optB86b-vdW on r2SCAN geometries run on TiN (Fm-3m, no. 225), Au dissolved, chemical-potential range limited by precipitation of the pure elements or by vacancies forming spontaneously, without other compounds as competing phases (remark: not checked against measurements) finished: Ti-rich equilibrium activation enthalpy of interstitial diffusion, with its most stable site as the zero of energy = 8.38 eV, N-rich equilibrium activation enthalpy of interstitial diffusion, with its most stable site as the zero of energy = 8.63 eV
RPBE on r2SCAN geometries run on TaSi2 (P6222, no. 180), W dissolved, chemical-potential range limited by precipitation of the pure elements or by vacancies forming spontaneously, without other compounds as competing phases (remark: not checked against measurements) finished: Ta-rich equilibrium activation enthalpy of interstitial diffusion, with its most stable site as the zero of energy = 5.80 eV, Si-rich equilibrium activation enthalpy of interstitial diffusion, with its most stable site as the zero of energy = 7.13 eV
optB86b-vdW on r2SCAN geometries run on ZrN (Fm-3m, no. 225), Cu dissolved, chemical-potential range limited by precipitation of the pure elements or by vacancies forming spontaneously, without other compounds as competing phases (remark: not checked against measurements) finished: Zr-rich equilibrium activation enthalpy of interstitial diffusion, with its most stable site as the zero of energy = 5.73 eV, N-rich equilibrium activation enthalpy of interstitial diffusion, with its most stable site as the zero of energy = 6.95 eV
optB86b-vdW on r2SCAN geometries run on HfN (Fm-3m, no. 225), Al dissolved, chemical-potential range limited by precipitation of the pure elements or by vacancies forming spontaneously, without other compounds as competing phases (remark: not checked against measurements) finished: Hf-rich equilibrium activation enthalpy of interstitial diffusion, with its most stable site as the zero of energy = 9.37 eV, N-rich equilibrium activation enthalpy of interstitial diffusion, with its most stable site as the zero of energy = 11.03 eV